First-principles data

| crystal | space group | case | theory | result |
|---|---|---|---|---|
| As$_{2}$O$_{2}$S | C2 | +3% (001) biaxial strain | HSE06+D3 | calculated band gap 3.60 eV |
| FeNi7B4 | Cmm2 | - | OFR2 | near-Fermi-level density of states (DOS, window half-width ≈ 0.4 eV) 0.683 states/eV per atom; spin polarization near E$_{F}$ -13.37 %; largest single-site spin moment (m$_{max}$) 1.983 Bohr magnetons |
| Mg$_{3}$Pt$_{2}$Sn$_{2}$ | R-3m | - | rSCAN | near-Fermi-level density of states (DOS, window half-width ≈ 0.2 eV) 0.256 states/eV per atom |
| rhombohedral ErFO | - | - | r2SCAN+D3(BJ) | V/N 12.8 Å³/atom |